First-principles data

| formula | system | theory | remark | result |
|---|---|---|---|---|
| H-capped 4H-SiC(11-20) | reaction NH3(g) + H* → NH2* + H2(g) (exchange with a surface group; the two bonds swap partners) at a surface Si atom, computational cell spanning 1.07 nm^2 | transition-state theory on HSE06-D3(BJ)//r²SCAN+rVV10 | not checked against measurements | log10 reaction rate (s⁻¹ per free site, from the gas, 1 Torr, 1100 °C) -4.5; log10 reaction rate (s⁻¹ per free site, from the gas, 1 Torr, 1350 °C) -3.2; log10 reaction rate (s⁻¹ per free site, from the gas, 1 Torr, 1600 °C) -2.3 |
| pristine α-Al2O3(1-102) | etch step CH3F(g) → CH3 (on 1 O) + F (on 1 Al) (CH3F breaking its C-F bond), lateral cell size: 1.22 nm² | transition-state theory on r²SCAN+rVV10 | not checked against measurements | log10 reaction rate (s⁻¹ per free site, from gas, 1 Torr, 250 °C) -5.8; log10 reaction rate (s⁻¹ per free site, from gas, 1 Torr, 600 °C) -2.6; decadic logarithm of the barrier-crossing rate constant in s⁻¹ from the adsorbed state at 25 °C -15.2; decadic logarithm of the barrier-crossing rate constant in s⁻¹ from the adsorbed state at 250 °C -3.4; decadic logarithm of the barrier-crossing rate constant in s⁻¹ from the adsorbed state at 600 °C 3.0 |
| otherwise H-saturated Ge(001)(2×1) | reaction SiF4(g) → SiF3* + F* (dissociative adsorption) at the two atoms of one dimer (bare Ge and bare Ge), 2.56 nm² simulation cell | transition-state theory on HSE06-D3(BJ)//r²SCAN+rVV10 with a ωB97M-V cluster correction | r2SCAN+rVV10 missed its lab check on barriers | base-10 logarithm of the per-site rate (s⁻¹, per free site) of barrier crossing from the gas at 1 Torr and 300 °C -1.7; base-10 logarithm of the per-site rate (s⁻¹, per free site) of barrier crossing from the gas at 1 Torr and 400 °C -1.2; base-10 logarithm of the per-site rate (s⁻¹, per free site) of barrier crossing from the gas at 1 Torr and 500 °C -0.7; log k (base 10, s⁻¹) referenced to the adsorbed state, T = 300 °C 5.9; log k (base 10, s⁻¹) referenced to the adsorbed state, T = 400 °C 6.7; log k (base 10, s⁻¹) referenced to the adsorbed state, T = 500 °C 7.3 |
| α-cristobalite SiO2(101) with 4.9 single silanols per nm² | etch step (*O)3SiF + H2O(g) → (*O)2SiF(OH) + *OH (H2O breaking the Si-O back bond; biaxially strained by -4%), 1.50 nm² cell | transition-state theory on rev-vdW-DF2//r²SCAN+rVV10 | r2SCAN+rVV10 missed its lab check on barriers | log10 reaction rate (s⁻¹ per free site, from gas, 1 Torr, 25 °C) -15.7; log10 reaction rate (s⁻¹ per free site, from gas, 1 Torr, 250 °C) -8.2; log10 reaction rate (s⁻¹ per free site, from gas, 1 Torr, 600 °C) -4.1; decadic logarithm of the barrier-crossing rate constant in s⁻¹ from the adsorbed state at 25 °C -15.5; decadic logarithm of the barrier-crossing rate constant in s⁻¹ from the adsorbed state at 250 °C -3.8; decadic logarithm of the barrier-crossing rate constant in s⁻¹ from the adsorbed state at 600 °C 2.4 |
| diamond(100)-(2×1), with one H on each dimer atom | etch step (*C)2(*CH)CH + HCl(g) → (*C)2(*CH)CCl + H2(g) (HCl replacing H), 1.01 nm² cell | transition-state theory on HSE06-D3(BJ)//r²SCAN+rVV10 with a ωB97M-V cluster correction | r2SCAN+rVV10 missed its lab check on barriers | log10 reaction rate (s⁻¹ per free site, from gas, 1 Torr, 25 °C) -52.3; log10 reaction rate (s⁻¹ per free site, from gas, 1 Torr, 250 °C) -27.9; log10 reaction rate (s⁻¹ per free site, from gas, 1 Torr, 600 °C) -14.7; decadic logarithm of the barrier-crossing rate constant in s⁻¹ from the adsorbed state at 25 °C -46.1 |
| bare amorphous HfO2 | etch step CH3F(g) → CH3 (on 1 O) + F (on 1 Hf), with the surface's O-Hf formed, and Hf-O parted (CH3F breaking its C-F bond), 1.19 nm² cell | transition-state theory on RPBE//r²SCAN+rVV10 | not checked against measurements; one patch of a glass that a learned potential made | log10 of the rate per empty site in s⁻¹ for gas-phase reactant at 1 Torr crossing the barrier at 250 °C -8.8; log10 of the rate per empty site in s⁻¹ for gas-phase reactant at 1 Torr crossing the barrier at 600 °C -4.4; common logarithm of the elementary-step rate constant in s⁻¹ at 25 °C, referenced to the adsorbed state -10.7; common logarithm of the elementary-step rate constant in s⁻¹ at 250 °C, referenced to the adsorbed state -0.9; common logarithm of the elementary-step rate constant in s⁻¹ at 600 °C, referenced to the adsorbed state 4.4 |
| β-Si3N4(0001) surface with 6.0 NH2/nm² and 6.0 NH/nm² | reaction N-H* + BF3 → N-BF2* + HF (first ligand exchange), computational cell spanning 1.50 nm^2 | transition-state theory on rev-vdW-DF2//r²SCAN+rVV10 | r2SCAN+rVV10 missed its lab check on barriers; a lower path may exist | log10 reaction rate (s⁻¹ per free site, from the gas, 1 Torr, 300 °C) -1.1; log10 reaction rate (s⁻¹ per free site, from the gas, 1 Torr, 400 °C) -0.8; decadic logarithm of the unimolecular rate constant (s⁻¹) for reaction of the adsorbed complex at 100 °C -7.6; decadic logarithm of the unimolecular rate constant (s⁻¹) for reaction of the adsorbed complex at 200 °C -3.3; decadic logarithm of the unimolecular rate constant (s⁻¹) for reaction of the adsorbed complex at 300 °C -0.5; decadic logarithm of the unimolecular rate constant (s⁻¹) for reaction of the adsorbed complex at 400 °C 1.4 |
| α-AlF3(01-12) at its fivefold-coordinated site | ligand transfer F* + SiCl3(CH3) → Cl* + SiFCl2(CH3), which hands Cl to a top Al atom (originally bonded to 5 F), in-plane supercell area: 1.92 nm2 | transition-state theory on RPBE//r²SCAN+rVV10 | r2SCAN+rVV10 missed its lab check on barriers; this method's largest rise lies between other states | log10 of the rate per empty site in s⁻¹ for gas-phase reactant at 1 Torr crossing the barrier at 150 °C -9.7; log10 of the rate per empty site in s⁻¹ for gas-phase reactant at 1 Torr crossing the barrier at 250 °C -7.8; log10 of the rate per empty site in s⁻¹ for gas-phase reactant at 1 Torr crossing the barrier at 350 °C -6.6 |
| clean InP(110) surface | reaction SbH3(g) → SbH2* + H* (dissociative adsorption; SbH2 goes to the In atom and H to the P atom) at two bonded surface atoms (bare In and bare P), computational cell spanning 1.47 nm^2 | transition-state theory on RPBE//r²SCAN+rVV10 | r2SCAN+rVV10 missed its lab check on barriers | log10 reaction rate (s⁻¹ per free site, from the gas, 1 Torr, 400 °C) -3.9; log10 reaction rate (s⁻¹ per free site, from the gas, 1 Torr, 550 °C) -2.7; log10 reaction rate (s⁻¹ per free site, from the gas, 1 Torr, 700 °C) -1.8 |
| bare Pd(111) | reaction N2H4 → NHNH2* + H* (dissociative adsorption), 1.05 nm² cell | transition-state theory on r²SCAN+rVV10 | this method missed its lab check on barriers; r2SCAN+rVV10's magnetism here may be an artefact | base-10 logarithm of the per-site rate (s⁻¹, per free site) of barrier crossing from the gas at 1 Torr and 300 °C 4.8; base-10 logarithm of the per-site rate (s⁻¹, per free site) of barrier crossing from the gas at 1 Torr and 400 °C 4.3; log k (base 10, s⁻¹) referenced to the adsorbed state, T = 100 °C 1.5; log k (base 10, s⁻¹) referenced to the adsorbed state, T = 200 °C 3.9; log k (base 10, s⁻¹) referenced to the adsorbed state, T = 300 °C 5.5; log k (base 10, s⁻¹) referenced to the adsorbed state, T = 400 °C 6.6 |
| unpassivated GaP(110) surface | etch step *PH + HF(g) → F (on 1 Ga) + *PH-H (HF splitting its H-F bond; once the site has reacted with 1 HF), in-plane supercell area: 1.25 nm2 | transition-state theory on ωB97M-V//r²SCAN+rVV10 | not checked against measurements; a higher saddle may lie on the way | log10 of the rate per empty site in s⁻¹ for gas-phase reactant at 1 Torr crossing the barrier at 250 °C -0.4; log10 of the rate per empty site in s⁻¹ for gas-phase reactant at 1 Torr crossing the barrier at 600 °C 0.9; common logarithm of the elementary-step rate constant in s⁻¹ at 25 °C, referenced to the adsorbed state -9.5; common logarithm of the elementary-step rate constant in s⁻¹ at 250 °C, referenced to the adsorbed state 0.2; common logarithm of the elementary-step rate constant in s⁻¹ at 600 °C, referenced to the adsorbed state 5.5 |
| glassy HfF4 | ligand transfer F* + SiHCl(CH3)2 → H* + SiFCl(CH3)2, which hands H to a top Hf atom (originally bonded to 6 F), in-plane supercell area: 1.39 nm2 | transition-state theory on ωB97M-V//r²SCAN+rVV10 | r2SCAN+rVV10 missed its lab check on barriers; one site of one small amorphous model; the products lie above the transition state | log10 of the rate per empty site in s⁻¹ for gas-phase reactant at 1 Torr crossing the barrier at 150 °C -6.4; log10 of the rate per empty site in s⁻¹ for gas-phase reactant at 1 Torr crossing the barrier at 250 °C -5.3; log10 of the rate per empty site in s⁻¹ for gas-phase reactant at 1 Torr crossing the barrier at 350 °C -4.5; common logarithm of the elementary-step rate constant in s⁻¹ at 150 °C, referenced to the adsorbed state -3.5; common logarithm of the elementary-step rate constant in s⁻¹ at 250 °C, referenced to the adsorbed state -0.6; common logarithm of the elementary-step rate constant in s⁻¹ at 350 °C, referenced to the adsorbed state 1.4 |